compound & space group & case & functional & remark & result \\
\hline
PS3Zn & P-1, triclinic & two-dimensional structure, 1-layer & HSE06+D3 & doubtful & reciprocal of the direction-averaged inverse hole effective mass 0.748 m_e \\
Cl6KLiPd & P312, trigonal & neutral Ar at an interstitial site, 27-atom host supercell, chemical potentials taken from the elemental phases & HSE06 & doubtful: it includes the strain energy of another functional's geometry & formation energy 0.54 eV \\
Ag4C4N4S3Te & Pm, monoclinic & - & r2SCAN & - & reciprocal of the direction-averaged inverse hole effective mass 0.652 m_e; mixing enthalpy with respect to Pnnm AgCNS and Pnnm AgCNTe 10.52 meV/atom \\
Ag3Ga3In (0001) surface & P6_3/mmc, hexagonal & 9.5-Å-thick slab & PBEsol & - & γ_surf 0.58 J/m^2 \\
Y2Se3 (diyttrium triselenide) & Fddd, orthorhombic & (001)-oriented surface, 12.1-Å-thick slab & HSE06 & - & calculated band gap Eg 2.55 eV \\
Pt3Cu4 & R3 & Zn substituting for Pt, 8.33% Zn & r2SCAN & - & electronic DOS in a window of about ±0.4 eV centered on the Fermi energy 0.491 states/eV per atom \\
HT-GePtTi & Pnma, orthorhombic & - & HSE06 & doubtful: it includes the strain energy of another functional's geometry & heat of formation -0.93 eV atom⁻¹ \\
FrHPo & Amm2, orthorhombic & - & mBEEF & doubtful: it includes the strain energy of another functional's geometry & heat of formation -0.53 eV atom⁻¹ \\
Br2ClRb & P-1, triclinic & Se on the Br site (4-fold site), 1-in-12 replacement & r2SCAN+SOC & - & total spin magnetic moment of the cell 0.975 μB; maximum spin magnetic moment on a single atom 0.432 μB; maximum on-site orbital magnetic moment (absolute value) 0.019 μB \\
IrCu2 & P-3m1 & (0001) surface, 6.3 Å film & PBEsol & - & γ_surf 2.03 J/m^2 \\
CdZn5Se4S2 & P31m & - & MGGAC & - & effective mass of electrons 0.20 m_e \\
As3RbZn4 & P4/mmm, tetragonal & neutral As vacancy (8-fold site), 32-atom host supercell, chemical potentials taken from the elemental phases & r2SCAN & - & formation energy 1.97 eV \\
MnGaGe & P4/nmm & Au substituting for Ga, 1 in 8 & r2SCAN & - & electronic DOS in a window of about ±0.4 eV centered on the Fermi energy 0.438 states/eV per atom; spin polarization around the Fermi energy 10.10 %; total spin magnetic moment of the cell 19.12 μB; maximum spin magnetic moment on a single atom 2.703 μB \\
Al2Ga6N7P & P3m1, trigonal & neutral N vacancy (site 4 of 7), 48-atom host supercell & HISS & - & electronic DOS in a window of about ±0.4 eV centered on the Fermi energy 0.066 states/eV per atom \\
CaGe2MnO7 & C2, monoclinic & F on the O site (site 2 of 4), 1-in-21 replacement & BEEF-vdW & - & total spin magnetic moment of the cell 9.998 μB; maximum spin magnetic moment on a single atom 3.604 μB \\
Zr4InC2S & P-6m2 & (11-20) surface, 5.0 Å film & r2SCAN & - & WF 3.45 eV \\